Calculated properties

At the r2SCAN shifted to the HSE06 gap with spin–orbit coupling level, tetragonal Fr4PtS (P4/mmm, #123) shows a calculated offset of the absorption onset above the band gap of 0.46 eV, an optical absorption edge at 10 μm⁻¹ (direct transitions only) of 2.76 eV, a 589 nm absorption coefficient due to k-conserving transitions of 1.7 per μm and a maximum theoretical PV efficiency for a 0.5-micrometer-thick absorber (direct absorption only) of 18.5 %.
According to r2SCAN+U shifted to the HSE06 gap, orthorhombic NiO4SnZn (Imma, #74) has a calculated offset of the absorption onset above the band gap of 1.25 eV, an optical absorption edge at 10 μm⁻¹ (direct transitions only) of 4.56 eV, a 589 nm absorption coefficient due to k-conserving transitions of 0.00 per μm and a maximum theoretical PV efficiency for a 0.5-micrometer-thick absorber (direct absorption only) of 0.8 %.
At the r2SCAN+U+rVV10 shifted to the HSE06 gap level, monoclinic F8Sn2W (C2/m, #12) shows a calculated offset of the absorption onset above the band gap of 1.14 eV, an optical absorption edge at 10 μm⁻¹ (direct transitions only) of 4.37 eV, a 589 nm absorption coefficient due to k-conserving transitions of 0.18 per μm and a maximum theoretical PV efficiency for a 0.5-micrometer-thick absorber (direct absorption only) of 3.7 %.
At the r2SCAN shifted to the HSE06 gap level, monoclinic Ag2Al2S3Te (C2, #5) shows a calculated offset of the absorption onset above the band gap of 0.19 eV, an optical absorption edge at 10 μm⁻¹ (direct transitions only) of 3.85 eV, a 589 nm absorption coefficient due to k-conserving transitions of 0.00 per μm and a maximum theoretical PV efficiency for a 0.5-micrometer-thick absorber (direct absorption only) of 7.2 %.